We ran DFT (r2SCAN) on YFe2Co2 (#139) and found that its principal EFG component V_zz at the Y site is 3.34 ×10²¹ V/m², its η of the EFG at Y is 0.00, its principal EFG component V_zz at the Fe site is 2.35 ×10²¹ V/m², its η of the EFG at Fe is 0.00, its principal EFG component V_zz at the Co site is -2.41 ×10²¹ V/m² and its η of the EFG at Co is 0.00. When NbNi6Ga (#123) is calculated with DFT (r2SCAN), the principal EFG component V_zz at the Nb site is 2.30 ×10²¹ V/m², the η of the EFG at Nb is 0.00, the absolute value of eQV_zz/h at the niobium nucleus is 17.8 MHz, the highest zero-field quadrupole resonance frequency of the Nb nuclei is 2.96 MHz, the principal EFG component V_zz at the Ga site is 0.19 ×10²¹ V/m² and the η of the EFG at Ga is 0.00. When CrZr3S8 (#166) is calculated with r2SCAN+rVV10, the principal EFG component V_zz at the Cr site is -2.55 ×10²¹ V/m², the η of the EFG at Cr is 0.01, the absolute value of eQV_zz/h at the chromium nucleus is 9.27 MHz, the highest zero-field quadrupole resonance frequency of the Cr nuclei is 4.63 MHz, the principal EFG component V_zz at the Zr site is 1.55 ×10²¹ V/m² and the η of the EFG at Zr is 0.08. When CsAgZrTe3 (#11) is calculated with r2SCAN+rVV10, the principal EFG component V_zz at the Cs site is -5.10 ×10²¹ V/m², the η of the EFG at Cs is 0.46, the absolute value of eQV_zz/h at the cesium nucleus is 0.423 MHz, the highest zero-field quadrupole resonance frequency of the Cs nuclei is 0.089 MHz, the principal EFG component V_zz at the Ag site is 1.13 ×10²¹ V/m² and the η of the EFG at Ag is 0.48. We ran r2SCAN+rVV10 on C2H6O2S (#63) and found that its principal EFG component V_zz at the S site is -2.53 ×10²¹ V/m², its η of the EFG at S is 0.64, its absolute value of eQV_zz/h at the sulfur nucleus is 4.24 MHz and its highest zero-field quadrupole resonance frequency of the S nuclei is 2.26 MHz. When Cu6ZnIn (#187) is calculated with DFT (r2SCAN), the principal EFG component V_zz at the Zn site is -0.55 ×10²¹ V/m², the η of the EFG at Zn is 0.00, the absolute value of eQV_zz/h at the zinc nucleus is 1.62 MHz, the highest zero-field quadrupole resonance frequency of the Zn nuclei is 0.487 MHz, the principal EFG component V_zz at the In site is 1.16 ×10²¹ V/m² and the η of the EFG at In is 0.00. When Mg4Co7P6 (#229) is calculated with DFT (r2SCAN), the principal EFG component V_zz at the Mg site is 2.79 ×10²¹ V/m², the η of the EFG at Mg is 0.00, the absolute value of eQV_zz/h at the magnesium nucleus is 13.4 MHz, the highest zero-field quadrupole resonance frequency of the Mg nuclei is 4.02 MHz, the principal EFG component V_zz at the P site is 0.26 ×10²¹ V/m² and the η of the EFG at P is 0.00. When CrNiRh2 (#123) is calculated with DFT (r2SCAN), the principal EFG component V_zz at the Cr site is -1.52 ×10²¹ V/m², the η of the EFG at Cr is 0.00, the absolute value of eQV_zz/h at the chromium nucleus is 5.50 MHz, the highest zero-field quadrupole resonance frequency of the Cr nuclei is 2.75 MHz, the principal EFG component V_zz at the Ni site is -1.89 ×10²¹ V/m² and the η of the EFG at Ni is 0.00. We ran DFT (r2SCAN) on Sc2HfAl6 (#191) and found that its principal EFG component V_zz at the Sc site is -3.39 ×10²¹ V/m², its η of the EFG at Sc is 0.00, its absolute value of eQV_zz/h at the scandium nucleus is 18.1 MHz, its highest zero-field quadrupole resonance frequency of the Sc nuclei is 3.87 MHz, its principal EFG component V_zz at the Hf site is -23.0 ×10²¹ V/m² and its η of the EFG at Hf is 0.00. When CuIBr3 (#2) is calculated with r2SCAN+rVV10, the principal EFG component V_zz at the Cu site is -7.21 ×10²¹ V/m², the η of the EFG at Cu is 0.13, the absolute value of eQV_zz/h at the copper nucleus is 38.3 MHz, the highest zero-field quadrupole resonance frequency of the Cu nuclei is 19.2 MHz, the principal EFG component V_zz at the I site is 141 ×10²¹ V/m² and the η of the EFG at I is 0.39. We ran DFT (r2SCAN) on K2Na2Sb2F10·3H2O (#63) and found that its principal EFG component V_zz at the K site is 0.44 ×10²¹ V/m², its η of the EFG at K is 0.53, its absolute value of eQV_zz/h at the potassium nucleus is 0.645 MHz, its highest zero-field quadrupole resonance frequency of the K nuclei is 0.338 MHz, its principal EFG component V_zz at the Na site is -0.33 ×10²¹ V/m² and its η of the EFG at Na is 0.93. When Sr3PdAg (#14) is calculated with DFT (r2SCAN), the principal EFG component V_zz at the Pd site is -6.25 ×10²¹ V/m², the η of the EFG at Pd is 0.07, the absolute value of eQV_zz/h at the palladium nucleus is 99.7 MHz, the highest zero-field quadrupole resonance frequency of the Pd nuclei is 29.9 MHz, the principal EFG component V_zz at the Ag site is 5.60 ×10²¹ V/m² and the η of the EFG at Ag is 0.85. When Sr5(PO4)3F (P63/m) is calculated with DFT (r2SCAN), the principal EFG component V_zz at the P site is 0.20 ×10²¹ V/m², the η of the EFG at P is 0.33, the principal EFG component V_zz at the F site is -0.58 ×10²¹ V/m² and the η of the EFG at F is 0.00. We ran DFT (r2SCAN) on LaCu2GaP (#107) and found that its principal EFG component V_zz at the La site is 1.72 ×10²¹ V/m², its η of the EFG at La is 0.00, its absolute value of eQV_zz/h at the lanthanum nucleus is 8.57 MHz, its highest zero-field quadrupole resonance frequency of the La nuclei is 1.84 MHz, its principal EFG component V_zz at the Cu site is -1.64 ×10²¹ V/m² and its η of the EFG at Cu is 0.21. We ran DFT (r2SCAN) on NiPtAl2 (#123) and found that its principal EFG component V_zz at the Ni site is 1.03 ×10²¹ V/m², its η of the EFG at Ni is 0.00, its absolute value of eQV_zz/h at the nickel nucleus is 4.02 MHz, its highest zero-field quadrupole resonance frequency of the Ni nuclei is 2.01 MHz, its principal EFG component V_zz at the Al site is 0.45 ×10²¹ V/m² and its η of the EFG at Al is 0.86. We ran DFT (r2SCAN) on TiCrSi (#189) and found that its principal EFG component V_zz at the Ti site is 1.39 ×10²¹ V/m², its η of the EFG at Ti is 0.11, its absolute value of eQV_zz/h at the titanium nucleus is 8.30 MHz, its highest zero-field quadrupole resonance frequency of the Ti nuclei is 1.78 MHz, its principal EFG component V_zz at the Cr site is 3.70 ×10²¹ V/m² and its η of the EFG at Cr is 0.03.